First-principles data

DFT-PBEsol gives damiaoite (PtIn2) (remark: not checked against measurements) an electron-phonon coupling strength λ of 0.320, a transport e-ph coupling strength λtr of 0.295 and an Allen-Dynes logarithmic average phonon frequency of 10.2 meV.
HSE06 (partly with r2SCAN force constants) + T-matrix and Boltzmann transport predicts that the Cl_{As} defect in zinc-blende GaAs (F-43m, #216) (q = +2, n_def = 1 × 10²⁰ cm⁻³, no scattering by free carriers) (remark: the same calculation in r2SCAN missed its lab check on dopants that give free carriers; the defect's scattering is probably a little low; rough, as a distortion around the defect is nearly unstable) has a relative reduction in κph (300 K) of 58 % and a 300 K thermal resistivity rise due to defects of 30 m K/kW.
RPBE//r2SCAN+rVV10 predicts that the reaction MoO2Cl* → MoO2* + Cl* (further dissociation; following MoO2Cl2 → MoO2Cl* + Cl*; the grafted Mo is bonded to three Cu of the surface) on uncovered Cu(111) surface (surface cell area 0.88 nm²) (remark: not checked against measurements) has an energy of reaction of 1.02 eV.
PBE0-D3(BJ) gives gaseous [Mg(NCO)2]2 a shortest Mg-N bond length (center to ligand) of 1.871 Å, a d_max(Mg-N), center to ligand of 2.037 Å, an IAO atomic charge at the Mg center of 1.66 e, a Q_Bader of the central Mg of 1.75 e and an interatomic distance between the two central atoms of 2.952 Å.
r2SCAN + T-matrix and Boltzmann transport gives the Pb_{Si} defect in 4H-SiC (4H polytype, hexagonal Si site, neutral charge state, orientationally averaged) (remark: this method missed its lab check) a critical defect concentration for a 10% drop in κL at 300 K of 1.1e+18 per cm³ and a critical defect concentration for a 50% drop in κL at 300 K of 3.2e+19 per cm³.
DFT-r2SCAN predicts that an In atom (bonded to 5 O and 1 H; to 5 O without the defect; 1.87 Å from the defect) at interstitial H (charge -1; as H on metal; nearest metals Zn at 1.8 Å, In at 1.9 Å, Zn at 3.0 Å, Zn at 3.1 Å and In at 3.2 Å) in In-Ga-Zn oxide (amorphous, 4:2:3 metal atomic ratio) (remark: such values missed their lab check, which had only other elements; a learned potential made the glass; usually not the lowest form at this charge) has a ¹¹⁵In quadrupole coupling C_Q (eQV_zz/h) of 113 MHz and an asymmetry parameter η of the electric field gradient tensor of 0.72.
r2SCAN+rVV10 predicts that Hf0.5Zr0.5O2 in the tetragonal P42/nmc structure with Sc replacing 6.25% of the cations, charge-balanced by vacancies on 1.56% of the O sites (unstressed, disorder represented by a single Hf15Zr15Sc2O63 quasirandom cell) has an O effective coordination number of 3.4 and a mean O bond length of 2.148 Å.
RPBE//r2SCAN+rVV10 gives the reaction O(surface) + 2 HF(g) → 2 F(surface) + H2O(g) on F-substituted m-ZrO2(-111), initially bare, with 6.8 O per nm² removed and 2 F added for each (surface unit cell of 1.33 nm²) (remark: not checked against measurements) an average reaction energy from zero to this coverage of -1.32 eV and an avg. reaction energy, initial coverage 5.3 nm⁻², final coverage as stated of -0.79 eV.
r2SCAN+rVV10 gives HfO2 in the tetragonal P42/nmc structure with Al replacing 12.5% of the cations, charge-balanced by vacancies on 3.12% of the O sites (in-plane cell vectors of the polar phase's (001) plane scaled by +2% biaxial strain, own orientation of lowest energy, one special quasi-random Hf28Al4O62 cell) (remark: the tetragonal cell is distorted, and is tetragonal only on average) a mean qB(Al) of 2.58 e, a mean qB(Hf) of 2.73 e and a mean qB(O) of -1.40 e.
RPBE gives interstitial O at the RuAl(110)/Ti-terminated TiN(111) interface (1 solute per 1.64 nm², 13:21 surface unit cell match, twist angle 11.3°, TiN strain 1.7% and -1.2%) (remark: not checked against measurements; an idealized interface, with no sites tried inside the TiN) a ground-state-site segregation energy from an interstitial site in bulk RuAl (negative if energetically favourable) of -2.27 eV.
optB88-vdW//rev-vdW-DF2 gives Mo(CH3)* → Mo* + CH3* on the Mo(321) surface (remark: the same calculation in rev-vdW-DF2 missed its lab check; no saddle, as the path falls straight to the products) a maximum energy along the proposed reaction path, relative to the adsorbed reactant of 0.03 eV.
DFT-PBEsol predicts that perovskite SrHfO3:Sc,F (1 Sc_Hf + 1 F_O per 8 f.u.) (lowest-energy config. found, stress = 0, SG P1, pseudocubic a ≤ b ≤ c) (remark: not checked against measurements; includes local shifts around the defects) has a mean Hf polar displacement ⟨ua⟩ of 0.001 Å, a mean polar displacement Δ_Hf along b of 0.020 Å, a polar displacement parallel to c averaged over hafnium sites of 0.004 Å and an ionic dipole moment per unit volume from formal charges of 1.5 μC/cm².
DFT-r2SCAN gives an O atom (bonded to 2 In and 1 Ga at 1.86 to 2.12 Å) in In-Ga-Zn oxide (amorphous, 4:1:1 metal atomic ratio) (quenched, defect-free, sample ID 1) (remark: such values missed their lab check; a learned potential made the glass) an electric quadrupole coupling constant C_Q of the O-17 nucleus of 4.95 MHz and an asymmetry parameter η of the electric field gradient tensor of 0.12.
DFT-HSE06 predicts that the Si_{Ga}–O_{i} pair in beta-Ga2O3 (C2/m, #12) (charge 0, spin 1/2, on the Ga site with 4 O at a mean 1.84 Å, about C1 symmetry, nucleus: Si with 5 O at 1.69 to 1.76 Å, part of the defect, 1.7 Å from the atom with the most spin) (remark: this charge is never the stable one; the isotropic part lacks core polarization) has a ²⁹Si principal hyperfine coupling constant (smallest in magnitude) of 34.1 MHz, a ²⁹Si principal hyperfine coupling constant (intermediate in magnitude) of 37.4 MHz and a ²⁹Si principal hyperfine coupling constant of largest magnitude of 39.3 MHz.
B2GP-PLYP-D3(BJ)//ωB97X-D3(BJ) gives gaseous GeHF (name: fluorogermylene) a vertical ionization energy of 9.90 eV.
r2SCAN+rVV10//rev-vdW-DF2 gives CNH2 adsorbed on Rh(111) (remark: the same calculation in rev-vdW-DF2 missed its lab check; the slab's lower magnetic state isn't used) a formation energy relative to CH4(g), NH3(g) and H2(g) of 0.67 eV.